DFT results

According to ωB97X-D3(BJ), the transition state of the gas-phase insertion WH2Cp2 + SiHCl → WH(SiH2Cl)Cp2 (singlet reaction channel) has a W-H distance (breaking bond) of 2.14 Å, a W-H Mayer bond order (breaking bond) of 0.22, a W-Si distance (forming bond) of 2.69 Å, a W-Si Mayer bond order (forming bond) of 0.69, a Si-H distance (forming bond) of 1.58 Å and a Si-H Mayer bond order (forming bond) of 0.73. At the ωB97X-D3(BJ) level, the reactant complex of the gas-phase abstraction WH2Cp2 + CF3 → WHCp2 + CHF3 (spin doublet) shows a W-H distance (bond that the reaction breaks) of 1.70 Å, a W-H Mayer bond order (bond that the reaction breaks) of 0.88, a C-H distance (bond that the reaction forms) of 2.41 Å and a C-H Mayer bond order (bond that the reaction forms) of 0.00. At the ωB97X-D3(BJ) level, the gas-phase ligand exchange W((CH3)3CN)2(N(CH3)2)2 + AlH3 → WH((CH3)3CN)2(N(CH3)2) + AlH2(N(CH3)2) shows a W-H distance (new bond in the first product) of 1.73 Å, a W-H Mayer bond order (new bond in the first product) of 0.99, a Hirshfeld charge on the W in the first product of 0.55 e, a Al-N distance (new bond in the second product) of 1.77 Å, a Al-N Mayer bond order (new bond in the second product) of 1.20 and a Hirshfeld charge on the Al in the second product of 0.49 e. At the ωB97X-D3(BJ) level, the gas-phase formation of WH3(O)Cl and AlH2Cl from WH2(O)Cl2 and AlH3 via ligand exchange shows a W-H distance (new bond in the first product) of 1.69 Å, a W-H Mayer bond order (new bond in the first product) of 0.95, a Hirshfeld charge on the W in the first product of 0.56 e, a Al-Cl distance (new bond in the second product) of 2.10 Å, a Al-Cl Mayer bond order (new bond in the second product) of 1.18 and a Hirshfeld charge on the Al in the second product of 0.52 e.